With r2SCAN, we obtain for Al substituting for Ru at the metastable form of the coincidence interface of RuAl(110) with O-terminated α-quartz SiO2(0001) (substituting on the most compressed Ru site, one antisite atom per 1.26 nm², matched at 10:6 surface cells, rotated by 0°, SiO2 strained by 1.1% and -1%) (remark: not checked against measurements; an idealized interface, with no sites tried inside the SiO2; the partner has distorted; the clean interface may be only metastable; may not be fully relaxed; the host has moments that may be an artifact; the interface was relaxed in a higher electronic state) a segregation energy from a substitutional site in bulk RuAl (negative if bound) of 0.29 eV.